Simulation summary

When Ga₄Te₂SeS (space group P3m1, No. 156) (P3m1 order with 12% unlike pairs) is calculated with PET-MAD-S 1.6+D3(BJ) (machine-learned potential), the formation enthalpy is -0.5 eV/atom. When ordered In₀.₅Ga₀.₅P (space group Pmmn, No. 59) is calculated with DFT-PBE (remark: doubtful: it includes the strain energy of another functional's geometry), the formation enthalpy is 0.0 eV/atom. We ran DFT-r2SCAN on HgZnTe2 (space group P63mc) and found that its formation enthalpy is -0.4 eV/atom. We ran DFT (LDA) on Sn₄C₃Ge (space group P-43m, No. 215) and found that its formation enthalpy is 0.8 eV/atom. We ran PET-OMat-S (machine-learned potential) on TaNbP2 (space group Cm) and found that its formation enthalpy is -1.0 eV/atom. We ran rSCAN on Ag2PdH2 (space group I4/mmm) (remark: doubtful: it includes the strain energy of another functional's geometry) and found that its formation enthalpy is 0.1 eV/atom. When BC₂N (space group Pmm2, No. 25) is calculated with PBE+D3 (remark: doubtful: it includes the strain energy of another functional's geometry), the formation enthalpy is -0.2 eV/atom. We ran SevenNet-0 (machine-learned potential) on SnTi₂O₆ (space group C222, No. 21) and found that its formation enthalpy is -2.5 eV/atom. We ran PET-OMat-S (machine-learned potential) on GaB₅N₃P₃ (space group P-6m2, No. 187) (remark: doubtful: it includes the strain energy of another functional's geometry) and found that its formation enthalpy is 0.2 eV/atom. When LiYF₂I₂ (space group R3m, No. 160) is calculated with SevenNet-l3i5+D3(BJ) (machine-learned potential), the formation enthalpy is -2.5 eV/atom. When ScNbO₄ (space group P-4m2, No. 115) is calculated with DFT-PBE (remark: doubtful: it includes the strain energy of another functional's geometry), the formation enthalpy is -2.9 eV/atom. When ordered Sn₀.₂₅Ge₀.₇₅Se (space group C2/m, No. 12) is calculated with DFT-PBE (remark: doubtful: it includes the strain energy of another functional's geometry), the formation enthalpy is -0.3 eV/atom.